When Rb3NpO4(OH)2·H2O (P21/c) is calculated with r2SCAN, the electron effective mass for density of states calculations is 44 m0, the effective density of states at the conduction band edge at room temperature is 7.2e+21 cm⁻³, the energy of the next conduction band above the lowest one is 0.00 eV, the effective mass of a hole (m*_h) is 16 m0, the DOS effective mass m*_DOS (holes) is 12 m0 and the effective valence band density of states (300 K) is 1.1e+21 cm⁻³. We ran r2SCAN+U on CoRu2O6 (Cmmm) and found that its 11 component of the elastic stiffness tensor in Voigt notation is 416 GPa, its 12 component of the elastic stiffness tensor in Voigt notation is 26.0 GPa, its 13 component of the elastic stiffness tensor in Voigt notation is 168 GPa, its 22 component of the elastic stiffness tensor in Voigt notation is 418 GPa, its 23 component of the elastic stiffness tensor in Voigt notation is 184 GPa and its 33 component of the elastic stiffness tensor in Voigt notation is 403 GPa. When LiH2SI (Pmma) is calculated with r2SCAN+rVV10 shifted to the HSE06 gap, the direct absorption onset at α = 1 μm⁻¹ is 4.98 eV, the calculated energy difference ΔE (absorption onset minus band gap) is 0.28 eV, the direct absorption onset at α = 10 μm⁻¹ is 5.21 eV, the optical absorption coefficient for vertical transitions at a wavelength of 589 nm is 0.00 per μm and the ideal solar cell efficiency η (thickness L = 0.5 μm, direct absorption) is 0.0 %. We ran r2SCAN on InBiO3 (Pnma) and found that its ratio of bulk modulus to shear modulus is 2.46, its longitudinal wave velocity is 5.05 km/s, its shear-wave speed c_s is 2.59 km/s, its v_m is 2.90 km/s, its θ_D is 361 K and its lower limit of lattice thermal conductivity is 0.99 W/(m·K). When RhNaBr4 (C2/m) is calculated with r2SCAN+rVV10 shifted to the HSE06 gap, the long-wavelength refractive index is 2.27, the high-frequency dielectric constant is 5.14, the refractive index at a wavelength of 589 nm is 2.49, the birefringence Δn at long wavelengths is 0.146, the Δn(589 nm) is 0.163 and the direct absorption onset at α = 1 μm⁻¹ is 2.60 eV. We ran r2SCAN+U+rVV10 on Cr2KCs2Br7 (I4/mmm) and found that its shortest Cr–Br bond length is 2.62 angstrom, its shortest Cs–Br bond length is 3.60 angstrom and its shortest K–Br bond length is 3.63 angstrom. When Ti6BAs2 (P-62m) is calculated with r2SCAN, the shortest Ti–B bond length is 2.33 angstrom and the shortest Ti–As bond length is 2.62 angstrom. When CrMn2Ni9 (P4/mmm) is calculated with r2SCAN, the real part of the relative permittivity at 633 nm is 10 and the imaginary part of the dielectric constant at a wavelength of 633 nm is 30. When Na2UZr2Se6 (C2/m) is calculated with r2SCAN+rVV10, the absolute value of the nuclear quadrupole coupling constant of zirconium is 7.75 MHz and the highest nuclear quadrupole resonance frequency of zirconium is 2.32 MHz. We ran r2SCAN on RbCsAt2O6 (Pm) and found that its formation enthalpy is -0.97 eV per atom. When B2 MgSc (Pm-3m) is calculated with r2SCAN, the interband contribution to ε_2 at 0.5 eV is 31, the interband contribution to ε_2 at 0.75 eV is 21, the interband contribution to ε_2 at 1 eV is 15, the interband contribution to ε_2 at 1.25 eV is 19, the interband contribution to ε_2 at 1.5 eV is 21 and the interband contribution to ε_2 at 2 eV is 17. When Tl2Ge3Cl8 (C2/m) is calculated with r2SCAN+rVV10, the formation enthalpy is -0.98 eV per atom.